Computed values

Calculations on Zr-site Tc (TcZr) in monoclinic ZrO2 (charge +2, spin 1/2, about C1 symmetry) with r²SCAN on HSE06 geometries yield a net spin on all the O atoms of 0.20 electrons, a net spin on all the Tc atoms of 0.78 electrons and a net spin on all the Zr atoms of 0.02 electrons. With r²SCAN on HSE06 geometries, we obtain for Sn-site Rh (RhSn) in rutile SnO2 (charge +1, spin 1, about D2h symmetry) a net spin on all the O atoms of 0.94 electrons, a net spin on all the Rh atoms of 1.07 electrons and a net spin on all the Sn atoms of -0.01 electrons.